Compound, Space group, Case, Functional, Remark, Result
MgVPBr, Pmm2, -, GGA-PBEsol, -, formation energy -0.30 eV per atom
TiMoCr₂, Fm3̄m, -, r²SCAN, doubtful: it includes the strain energy of another functional's geometry, formation energy 0.14 eV per atom
LaSbSc2O6, R32, at 4 GPa, r²SCAN, -, calculated smallest direct gap 1.320 eV
HfVN₂, P4/mmm, -, GGA-PBE, not the ground state, magnetic moment 0.38 μB per atom
ordered In₀.₇₅Al₀.₂₅P₀.₅As₀.₅, Pmm2, -, r²SCAN, -, volume 25.6 Å³ per atom
PtSSe, -, two-dimensional crystal, WC, doubtful, ionization energy 6.16 eV
ordered Hf₀.₅Zr₀.₅Cl₂F₂, P2, -, PBE+D3(BJ), -, volume 22.5 Å³ per atom
ZrPtSi, F4̄3m, using the TiPtSi cell parameters, PBE0, -, calculated smallest direct gap 3.410 eV
SnHf₃O₈, P3m1, +0.5% (0001) biaxial strain, CHGNet 0.3.0+D3(BJ) (machine-learned potential), -, volume 30.0 Å³ per atom
PtFe, Pm3̄m, using the CoFe cell parameters, PET-OMat-S (machine-learned potential), without LO-TO splitting, highest zone-center phonon 305 cm⁻¹
ordered CsGeBr₁.₅I₁.₅, Cm, -3.6% (001) biaxial strain, GLLB-SC, -, electron effective mass 0.16 electron masses
Hf₃TaSe₇Te, P3m1, uniaxial strain ε = -3% along [0001], rVV10, -, mean transverse strain 0.431 %
TaF5, I4/m, -, PBE+D3(BJ), -, shear modulus (Hill average) 16.00 GPa; Young's modulus (Hill average) 38.41 GPa; elastic constant C11 13.22 GPa; elastic constant C12 5.86 GPa; elastic constant C13 3.88 GPa
ordered In₀.₄Ga₀.₆Sb, R3m, -1% (0001) biaxial strain, SevenNet-l3i5 (machine-learned potential), -, volume 32.2 Å³ per atom
Ti₃Co₃SnSi₂, P6̄2m, using the Ti₃Co₃GeSi₂ cell parameters, r²SCAN, -, mean distance to the nearest neighbour 2.349 Å; mean distance from the Sn site to its 9 nearest neighbours 2.560 Å
Mg2ZnO3, P-3m1, -0.5% biaxial strain in the (11-20) plane, PBEsol+D3, -, hole mass (harmonic mean over directions) 1.068 m_e
HfTiSi2, P21/m, -, GGA-PBE, -, volume 16.1 Å³ per atom
Fe3Co2Pd2, R3m, -2.4% uniaxial strain along [0001], EAM (force field), -, volume 12.4 Å³ per atom
InGa3TeSe3, P3m1, -, PBE+D3, -, hole mass (harmonic mean over directions) 0.131 m_e
Na₂VSiO₅, P4/nmm, -, PBE+U, -, volume 12.2 Å³ per atom
Ga₄N₂PAs, I4̄2m, +3% biaxial (110) strain at constant perpendicular cell length, GGA-PBEsol, -, calculated band gap 0.00 eV
cubic PbTiO₃, -, -, HSE, -, calculated smallest direct gap 2.766 eV
InGaNAs, R3m, -, GGA-PBEsol, -, volume 19.0 Å³ per atom
t-ZrO₂, -, -, rigid-ion Morse (force field), doubtful, energy relative to the Pbcn structure 71.55 meV/atom
AuAsP2S7, C2, -, GGA-PBEsol, -, volume 23.5 Å³ per atom
ordered W₀.₅Mo₀.₅SSe, -, two-dimensional crystal, GGA-PBE, without LO-TO splitting, highest zone-center phonon 421 cm⁻¹
ScInO3, I4/mcm, -, GGA-PBEsol, -, formation energy -2.04 eV per atom
LiLaSb₂O₇, I4̄m2, -, PET-OMat-S (machine-learned potential), -, shear modulus (Hill average) 46.81 GPa; Young's modulus (Hill average) 115.0 GPa; elastic constant C11 207.0 GPa; elastic constant C12 5.07 GPa; elastic constant C13 45.86 GPa; elastic constant C33 74.34 GPa
TaInF₅, Immm, -, r²SCAN, doubtful: it includes the strain energy of another functional's geometry, formation energy -2.32 eV per atom
InAlNSb, P3m1, -, PET-MAD-S 1.6 (machine-learned potential), -, lowest optical phonon at the zone centre (negative if imaginary) 74.99 cm⁻¹
SrIn₂As₂, P6₃/mmc, -, HSE, -, calculated smallest direct gap 0.167 eV
Si₂CGe, Cm, +2.4% axial strain along [100] at fixed cross-section, PBE+D3(BJ), -, density of states within about 0.4 eV of the Fermi level 0.174 states/eV per atom